Computed values

CuPt-ordered Ga2SbAs (11-26) (space group R3m) / r2SCAN+rVV10 / surface energy: 0.77 J/m²